Simulation summary

r²SCAN run on Ta at the bcc Mo Σ13 (431)[-111] symmetric tilt boundary, one solute atom per 1.01 nm² (remark: not checked against measurements) finished: free-surface segregation energy from a substitutional site in bulk Mo (negative if bound) (solute at its most stable site on either fracture surface) = 0.02 eV